First-principles data

According to r²SCAN, La2RhAu3Ga4 [P-4m2] has a partial DOS of La 5d states at E_F per eV and La atom of 0.79, a partial DOS of La 4f states at E_F per eV and La atom of 0.079, a partial DOS of Rh 4d states at E_F per eV and Rh atom of 0.97, a partial DOS of Au 5d states at E_F per eV and Au atom of 0.11, a partial DOS of Ga 4s states at E_F per eV and Ga atom of 0.037 and a partial DOS of Ga 4p states at E_F per eV and Ga atom of 0.45.
According to r²SCAN, Co2Al3 [I4/mmm] has a partial DOS of Co 3d states at E_F per eV and Co atom of 0.27 and a partial DOS of Al 3p states at E_F per eV and Al atom of 0.15.
At the r²SCAN level, BaSrPd10 [Pmmm] shows a partial DOS of Ba 5d states at E_F per eV and Ba atom of 0.21, a partial DOS of Sr 4d states at E_F per eV and Sr atom of 0.20 and a partial DOS of Pd 4d states at E_F per eV and Pd atom of 0.90.
At the r²SCAN level, MnAu7 [Fm-3m] shows a partial DOS of Mn 3d states at E_F per eV and Mn atom of 0.31 and a partial DOS of Au 5d states at E_F per eV and Au atom of 0.11.
At the r²SCAN level, ZrNbNi2Ge4 [P4mm] shows a partial DOS of Zr 4d states at E_F per eV and Zr atom of 0.64, a partial DOS of Nb 4d states at E_F per eV and Nb atom of 0.57, a partial DOS of Ni 3d states at E_F per eV and Ni atom of 0.41, a partial DOS of Ge 4s states at E_F per eV and Ge atom of 0.010 and a partial DOS of Ge 4p states at E_F per eV and Ge atom of 0.13.
According to r2SCAN+rVV10, MnCrTe3 [R-3] has a partial DOS of Mn 3d states at E_F per eV and Mn atom of 0.13, a partial DOS of Cr 3d states at E_F per eV and Cr atom of 0.19, a partial DOS of Te 5s states at E_F per eV and Te atom of 0.012 and a partial DOS of Te 5p states at E_F per eV and Te atom of 0.32.
According to r2SCAN+rVV10, Y4CuTeSe2 [P2/m] has a partial DOS of Y 4d states at E_F per eV and Y atom of 0.88, a partial DOS of Cu 3d states at E_F per eV and Cu atom of 0.075, a partial DOS of Te 5s states at E_F per eV and Te atom of 0.004, a partial DOS of Te 5p states at E_F per eV and Te atom of 0.093 and a partial DOS of Se 4p states at E_F per eV and Se atom of 0.099.
At the r²SCAN level, YSbS [I4/mmm] shows a partial DOS of Y 4d states at E_F per eV and Y atom of 0.086, a partial DOS of Sb 5s states at E_F per eV and Sb atom of 0.030, a partial DOS of Sb 5p states at E_F per eV and Sb atom of 0.12 and a partial DOS of S 3p states at E_F per eV and S atom of 0.006.
At the r²SCAN level, Ca4MgPd5 [P4/mmm] shows a partial DOS of Ca 3d states at E_F per eV and Ca atom of 0.27 and a partial DOS of Pd 4d states at E_F per eV and Pd atom of 0.15.
According to r²SCAN, Cs3ZnSn4 [Pmmn] has a partial DOS of Zn 3d states at E_F per eV and Zn atom of 0.005, a partial DOS of Sn 5s states at E_F per eV and Sn atom of 0.009 and a partial DOS of Sn 5p states at E_F per eV and Sn atom of 0.48.
According to r²SCAN, MnFe14Ga [Cmmm] has a partial DOS of Mn 3d states at E_F per eV and Mn atom of 0.95, a partial DOS of Fe 3d states at E_F per eV and Fe atom of 0.64, a partial DOS of Ga 4s states at E_F per eV and Ga atom of 0.060 and a partial DOS of Ga 4p states at E_F per eV and Ga atom of 0.23.
According to r²SCAN, LaYSi3 [Cmcm] has a partial DOS of La 5d states at E_F per eV and La atom of 0.42, a partial DOS of La 4f states at E_F per eV and La atom of 0.14, a partial DOS of Y 4d states at E_F per eV and Y atom of 0.47 and a partial DOS of Si 3p states at E_F per eV and Si atom of 0.22.
According to r²SCAN, RuRhPt6 [P4/mmm] has a partial DOS of Ru 4d states at E_F per eV and Ru atom of 0.94, a partial DOS of Rh 4d states at E_F per eV and Rh atom of 1.83 and a partial DOS of Pt 5d states at E_F per eV and Pt atom of 1.16.
At the r²SCAN level, Sc2Co5NiB2 [P4/mbm] shows a partial DOS of Sc 3d states at E_F per eV and Sc atom of 0.28, a partial DOS of Co 3d states at E_F per eV and Co atom of 0.46, a partial DOS of Ni 3d states at E_F per eV and Ni atom of 1.06 and a partial DOS of B 2p states at E_F per eV and B atom of 0.13.
According to r²SCAN, Ba2PdAl7 [P-4m2] has a partial DOS of Ba 5d states at E_F per eV and Ba atom of 0.54, a partial DOS of Pd 4d states at E_F per eV and Pd atom of 0.26 and a partial DOS of Al 3p states at E_F per eV and Al atom of 0.36.
At the r²SCAN level, NiAsSe [P2_13] shows a partial DOS of Ni 3d states at E_F per eV and Ni atom of 0.78, a partial DOS of As 4s states at E_F per eV and As atom of 0.084, a partial DOS of As 4p states at E_F per eV and As atom of 0.25 and a partial DOS of Se 4p states at E_F per eV and Se atom of 0.39.
According to r²SCAN, Zr3Fe4Ge2 [P-62m] has a partial DOS of Zr 4d states at E_F per eV and Zr atom of 0.71, a partial DOS of Fe 3d states at E_F per eV and Fe atom of 0.84, a partial DOS of Ge 4s states at E_F per eV and Ge atom of 0.010 and a partial DOS of Ge 4p states at E_F per eV and Ge atom of 0.14.
According to r²SCAN, Cu6Ge5 [C2/c] has a partial DOS of Cu 3d states at E_F per eV and Cu atom of 0.12, a partial DOS of Ge 4s states at E_F per eV and Ge atom of 0.097 and a partial DOS of Ge 4p states at E_F per eV and Ge atom of 0.42.
At the r2SCAN+rVV10 level, Ho5Bi3 [Pnma] shows a partial DOS of Ho 5d states at E_F per eV and Ho atom of 0.90, a partial DOS of Bi 6s states at E_F per eV and Bi atom of 0.007 and a partial DOS of Bi 6p states at E_F per eV and Bi atom of 0.095.
At the r²SCAN level, Ta2MoPd [P4/mmm] shows a partial DOS of Ta 5d states at E_F per eV and Ta atom of 0.95, a partial DOS of Mo 4d states at E_F per eV and Mo atom of 0.36 and a partial DOS of Pd 4d states at E_F per eV and Pd atom of 0.42.
According to r²SCAN, ZrAu4Al3 [R-3m] has a partial DOS of Zr 4d states at E_F per eV and Zr atom of 0.84, a partial DOS of Au 5d states at E_F per eV and Au atom of 0.084 and a partial DOS of Al 3p states at E_F per eV and Al atom of 0.28.
At the r²SCAN level, ErCo3Si2 [Imma] shows a partial DOS of Er 5d states at E_F per eV and Er atom of 0.18, a partial DOS of Co 3d states at E_F per eV and Co atom of 0.35 and a partial DOS of Si 3p states at E_F per eV and Si atom of 0.11.
At the r2SCAN+rVV10 level, KAmSe4 [P4/nbm] shows a partial DOS of Am 6d states at E_F per eV and Am atom of 0.081, a partial DOS of Am 5f states at E_F per eV and Am atom of 1.27 and a partial DOS of Se 4p states at E_F per eV and Se atom of 0.14.
According to r²SCAN, CuMnCrSe4 [Imma] has a partial DOS of Cu 3d states at E_F per eV and Cu atom of 0.28, a partial DOS of Mn 3d states at E_F per eV and Mn atom of 0.24, a partial DOS of Cr 3d states at E_F per eV and Cr atom of 0.12 and a partial DOS of Se 4p states at E_F per eV and Se atom of 0.32.